Simulation summary

With r2SCAN, we obtain for Cu8 In1 Sc3 in P3m1 a bare Drude plasma energy of 3.06 eV, a smallest eigenvalue of the unscreened plasma frequency tensor of 2.82 eV, a lowest plasmon excitation energy of 12.57 eV, a quasi-static Q<sub>LSPR</sub> (−ε<sub>1</sub>/ε<sub>2</sub>) at 633 nm of 0.33, an opaque-surface solar absorptance α<sub>sol</sub> of 36 % and a visible transmittance T<sub>vis</sub> at a film thickness of 10 nm of 26 %.
With r2SCAN+rVV10, we obtain for La8 P3 S5 in R-3m a bare Drude plasma energy of 4.46 eV, a smallest eigenvalue of the unscreened plasma frequency tensor of 4.40 eV, a lowest plasmon excitation energy of 1.75 eV, an optical transparency window width ΔE above the plasmon of 0.38 eV, an opaque-surface solar absorptance α<sub>sol</sub> of 50 % and a visible transmittance T<sub>vis</sub> at a film thickness of 10 nm of 80 %.